| formula | case | theory | remark | result |
|---|---|---|---|---|
| an intermediate of the gas-phase addition MoO2F2 + HCHO → Mo(HCOO)(OH)F2 | singlet, whose only reacting bonds are the old H-C and the new C-O | r2SCAN-D4//ωB97X-D3(BJ) | not checked against measurements | ΔH_298 with respect to the isolated reactants -33.2 kJ mol⁻¹ |
| adsorbate-free Mo(110) | O atom (bonded to C and Si, and to 2 Mo of the surface) of intact adsorbed Si(OEt)4, coverage 0.89 per nm² | RPBE ΔSCF on r2SCAN+rVV10 geometries | not checked against measurements; partly dissociated, with a bond stretched by over 18% | core-level O 1s binding-energy shift (relative to O bonded to C and Si in gaseous Si(OEt)4, after adding the adsorbate-free surface's work function) -1.01 eV |